Computed values

S adatom on Ru(0001), 1.7 S atoms/nm², most stable site; rev-vdW-DF2; largest displacement of a host atom 0.08 Å; strain energy of the host lattice 0.13 eV
the transition state for diffusion of N into the Mo(110) surface, the most weakly bound atom of an adsorbed layer of 10.7 N atoms/nm² (6 per cell), with the others left on the surface, between its most stable site on the surface and that up to 2.15 Å deep; rev-vdW-DF2 (remark: the saddle leads to a state with another adatom moved); largest displacement of a host atom (in the cell, from all its N atoms together) 1.06 Å; strain energy of the host lattice (in the cell, from all its N atoms together) 4.32 eV
the transition state for diffusion of N into the Rh(111) surface, 1.8 N atoms/nm², between its most stable site up to 2.15 Å deep and that 2.15 to 4.3 Å deep; rev-vdW-DF2; largest displacement of a host atom 0.23 Å; strain energy of the host lattice 1.32 eV
interstitial O in the subsurface of Al/Ir-terminated IrAl(110), the most weakly bound atom of an adsorbed layer of 9.8 O atoms/nm² (5 per cell), with the others left on the surface, most stable site 2.15 to 4.3 Å deep; rev-vdW-DF2 (remark: a whole plane shifted sideways, so it may depend on the slab's size; metastable, as a structure with a displaced host atom lies lower); largest displacement of a host atom (in the cell, from all its O atoms together) 0.81 Å; strain energy of the host lattice (in the cell, from all its O atoms together) 3.53 eV